When the (130) surface plane of GaZr₄C₂ [Cmcm] is calculated with r2SCAN+rVV10, the surface formation energy is 2.02 J/m2.
We ran r2SCAN on NiAs-type NiTe (remark: the magnetic order is undecided) and found that its magnetic moment is 0.00 μ_B/atom.
When Ca₃SbBO₃ [P6₃/mmc] (start: r²SCAN) is calculated with G0W0@r2SCAN, the smallest direct energy gap from single-shot GW with r²SCAN orbitals and eigenvalues is 3.84 eV and the Eg,dir − Eg (G0W0 on r2SCAN) is 0.20 eV.
We ran PBEsol on Al₂Pd₁₃ [P1̄] (elements: metals) and found that its formation energy E_f of the most favorable swap defect between two different elements is -0.02 eV.
We ran r2SCAN on Zn(N3)2 [C2] and found that its electronic part of the relative permittivity at the r²SCAN level is 2.92.
When CdMg₂SeS₂ [Cmc2₁] is calculated with an optimally tuned hybrid with spin-orbit coupling, the calculated band gap is 4.22 eV.
When the (101̄1) surface plane of palmierite-type Nb₂Ba₃O₈ is calculated with HSE06, as a correction to r2SCAN (remark: about 1.4 eV more on a face of like energy; the crystal distorts in a learned potential), the IP (HSE06) is 5.79 eV and the electron affinity (EA) from the HSE06 hybrid functional is -0.35 eV.
When Mo₁₅Cs₃Te₁₇ [P6₃/m] is calculated with r2SCAN+rVV10, the crystal density is 6.76 g/cm^3, the E_hull (compound itself excluded from the hull) is 1 meV/atom, the cohesive energy of the solid is 4.34 eV/atom and the Fermi-level density of states is 0.26 per eV per atom.
We ran RPBE on the (013) surface plane of Co₂Ge [Pnma] and found that its surface formation energy is 1.35 J/m2.
When CdAlPSe [R3m] is calculated with DD-r2SCANH with spin-orbit coupling, the calculated band gap is 2.62 eV.
When Ga₄Na₃KTe₆ [C2/m] is calculated with HSE06, the calculated minimum direct band gap is 1.80 eV and the calculated band gap with SOC is 1.69 eV.
We ran r2SCAN on SnZn₁₀Rh₁₈B₈ [P4/mbm] and found that its heat of formation is -0.47 eV/atom.
We ran HSE06 on SmCsO₂ [P6₃/mmc] (remark: 4f levels left out) and found that its calculated minimum direct band gap is 4.36 eV and its calculated band gap with SOC is 4.22 eV.
We ran r2SCAN on V₁₅NbZr₈O₅₆ [R3] and found that its magnetic moment is 0.00 μ_B/atom.
We ran r2SCAN+U on ZnCu₁₆Sr₇O₂₄ [C2] and found that its atomic volume is 13.0 Å³ per atom.
We ran r2SCAN+rVV10, against HSE06's band edges on interstitial Co in Bi3O2Se3 [I4/mmm] and found that its deepest defect energy level (above the VBM or below the CBM, whichever is closer) is 0.04 eV.